DFT results

According to PBE, orthorhombic ZnGaAlO4 (space group Imma, #74) has an average electron effective mass of 0.29 m_0.
At the PW91 level, trigonal Ga2AlN3 (space group P3m1, #156) (at a pressure of 12 GPa) shows an average electron effective mass of 0.26 m_0.
According to PBE+D4, monoclinic In2Al5P2Sb5 (space group Cm, #8) (remark: doubtful) has an average electron effective mass of 0.35 m_0.
At the PBEsol level, hexagonal Al2InGaO6 (space group P-6m2, #187) shows an average electron effective mass of 0.25 m_0.
At the PBE level, HfZrTi2O8 (space group Cm) (+3.38% shear strain between [010] and [100]) (remark: doubtful) shows an average electron effective mass of 1.99 m_0.
At the PBE level, tetragonal ordered Sn0.5Si0.5O2 (space group I41md, #109) shows an average electron effective mass of 0.28 m_0.
According to WC, trigonal LaScO3 (space group P3m1, #156) has an average electron effective mass of 1.00 m_0.
At the LDA level, tetragonal Na2HgO2 (space group I4/mmm, #139) (under biaxial strain of +2.4% in the (001) plane) shows an average electron effective mass of 0.63 m_0.